With r²SCAN+rVV10, we obtain for the band of the rock of CH3 bonded to Si (mixed with the antisymmetric Si-C stretch of CH3 bonded to Si; the 3rd highest in wavenumber of 3 such; one mode per cell) at the reacting site after the step O-H* + HfCl4 → O-HfCl3* + HCl on trimethylsilylated α-cristobalite SiO2(101) (2.4 OSiMe3/nm², 2.4 OH/nm²) (cell covering 1.6 square nanometres) (remark: not checked against measurements; one of several forms of this termination; the product may have lower forms) a per-cell infrared absorption intensity for light polarized normal to the surface of 0.1 km/mol.